Formula  Symmetry  System  Method  Remark  Result
a-TiO2 (4.1 OH/nm²)  -  H2 adsorbed on a full inhibitor layer of trimethoxy(propyl)silane (bound by Si(nPr)(OMe)3 + H* → SiC5H13O2* + CH4O; 2.0 per nm²), 1.46 nm² cell  HSE06-D3(BJ)//r2SCAN+rVV10  r2SCAN+rVV10 missed its lab check on layers' densities and losses; one patch of a glass that a learned potential made  molecular adsorption energy (negative if bound) -0.11 eV
orthorhombic Pca2₁ HfO2  -  clamped to the polar phase's (101) plane at 0% biaxial strain, in its own lowest orientation  DFT-LDA  not checked against measurements  ΔE vs. polar Pca21 film 0.0 meV per formula unit
amorphous oxide of In and Zn in the atomic ratio 1:3  -  Zn atom (neighbours O at 2.04, 2.04, 2.07 and 2.08 Å; H at 1.68 Å; nearest metal Zn at 2.72 Å; 1.68 Å from the defect) at interstitial H (charge -1; as H on metal; nearest metals Zn at 1.7 Å, Zn at 1.7 Å, Zn at 2.6 Å, In at 3.0 Å and Zn at 3.1 Å)  r²SCAN  not checked against measurements; a learned potential made the glass; usually not the lowest form at this charge; includes a lasting rearrangement of the glass; without the cell's charged background, about 0.2 eV higher per unit of positive charge; with the core hole its sign may differ  Zn 1s binding energy shift in the initial-state approximation, relative to the Zn mean in the pristine film 0.15 eV; Zn 1s binding energy shift in the initial-state approximation, relative to the same atom without the defect 0.64 eV
the gas-phase ligand exchange In(CH3)3 + Al(CH3)2Cl → In(CH3)2Cl + Al(CH3)3  -  -  PW6B95-D3(BJ)//ωB97X-D3(BJ)  not checked against measurements  ΔHr(T = 298 K) 8.2 kJ/mol
NiSi2  Fm-3m  interstitial Cl  LAK + defect scattering theory  not checked against measurements; the real crystal may never be dilute in its defects; a host atom left its site as it relaxed; may depend on the cell's size  residual resistivity per atomic percent in the dilute limit 31.0 μΩ cm per at.%
a-InGaZnO (In:Ga:Zn = 1:2:1)  -  O atom (neighbours Ga at 1.90 Å (which has 4 O), Zn at 1.96 Å (4 O), Zn at 2.00 Å (4 O); 2.09 Å from the defect) at an O vacancy (charge +1; the missing O was bonded to 1 In and 2 Ga; nearest metals Ga at 1.7 Å, In at 1.8 Å, Ga at 2.8 Å, Zn at 3.3 Å and Ga at 3.4 Å)  r²SCAN  a learned potential made the glass; this form is never the stable one in HSE06  s contribution to the local spin moment in the PAW sphere 0.007 electrons; atomic p spin population (PAW sphere) 0.046 electrons
InGaZnO4 (amorphous, quench rate = 270 K/ps)  -  O atom (bonded to 2 In and 2 Zn; 3.86 Å from the defect) at interstitial H (charge -1; as H on metal; nearest metals In at 1.8 Å, In at 2.8 Å, Zn at 3.1 Å, Ga at 3.1 Å and Zn at 3.3 Å)  r²SCAN  not checked against measurements; a learned potential made the glass; usually not the lowest form at this charge; without the cell's charged background, about 0.2 eV higher per unit of positive charge; with the core hole its sign may differ  O 1s binding energy shift in the initial-state approximation, relative to the O mean in the pristine film -0.12 eV; O 1s binding energy shift in the initial-state approximation, relative to the same atom without the defect 0.14 eV
amorphous SiO2 with 4.1 OH per nm²  -  RuO4 adsorbed on a full inhibitor layer of butylphosphonic acid (bound by BuPO3H2 + OH* → PC4H10O3* + H2O; 3.4 per nm²), less one molecule per cell,, 1.45 nm² cell  transition-state theory on optB88-vdW//r2SCAN+rVV10  not checked against measurements; one patch of a glass that a learned potential made; the slab has a lower form; with estimated vibrations  activation energy of non-dissociative desorption at 250 °C (Arrhenius) 0.67 eV; log10 of the molecular desorption rate constant in s⁻¹ at 150 °C 7.4; log10 of the molecular desorption rate constant in s⁻¹ at 250 °C 8.9; log10 of the molecular desorption rate constant in s⁻¹ at 350 °C 10.0